Simulation summary

Compound & Space group & System & Functional & Remark & Result \\
\hline
Y6Al2N & Fm-3m & (111) surface, 21.9 Å film & PET-MAD-S 1.6 (machine-learned potential) & - & surface energy 1.1 J/m² \\
NaLiO2 & P63/mmc & (11-20) surface, 4.9 Å film & PBEsol & - & surface energy 0.8 J/m² \\
Sc8As4S3 & C2/m & Ti substituting for Sc (next to 2 As and 3 S), 1 in 16 & r2SCAN+rVV10 & - & substitution energy 1.5 eV \\
Zr$_2$O & P4$_2$/mnm, no. 136 & (001)-oriented surface, film thickness 6.5 Å & r2SCAN & - & density of states within about 0.2 eV of the Fermi level 0.675 states/eV per atom \\
Ti$_3$Fe$_2$Al & P4/mmm, no. 123 & - & EAM (force field) & doubtful: it relaxed to a cell whose proportions differ from the given one's by over 8% & shear modulus (Hill average) 31.03 GPa; Young's modulus (Hill average) 83.01 GPa; elastic constant C11 129.3 GPa; elastic constant C12 57.81 GPa; elastic constant C13 79.84 GPa; elastic constant C33 85.47 GPa \\
Ti$_2$TeSe$_6$ & C2/m, no. 12 & 2D form, 2-layer stack & r2SCAN+D3(BJ)+SOC & - & electron affinity 5.3 eV \\
La$_5$PtZn$_4$ & P4/mmm, no. 123 & (110)-oriented surface, film thickness 10.5 Å & r2SCAN & - & work function 2.9 eV \\
plattnerite (PbO$_2$) & - & Pb-site Mg (MgPb), 1 in every 8 substituted & AM05 & doubtful: a missing or small moment may come from starting with too little spin, or none & net spin moment of the cell 0.000 μB; largest spin moment on one atom 0.007 μB \\